Simulation summary

* the transition state of the gas-phase protolysis Ir(acac)(cod) + (CH3)2NNH2 → Ir(CH3N(CH3)NH)(cod) + Hacac, singlet path; Hacac: acetylacetone (enol), acac: acetylacetonate, cod: 1,5-cyclooctadiene: ωB97X-D3(BJ) interatomic distance R(H-O) of the incipient bond 0.99 angstrom, Mayer bond order of the incipient H···O bond 0.82
* product complex of the gas-phase protolysis Ir(acac)(CO)2 + CH3SH → Ir(CH3S)(CO)2 + Hacac, singlet; Hacac: acetylacetone (enol), acac: acetylacetonate: ωB97X-D3(BJ) hydrogen–oxygen distance for the bond that the reaction forms 0.99 angstrom, Mayer bond order (MBO) of the H–O bond created during the reaction 0.91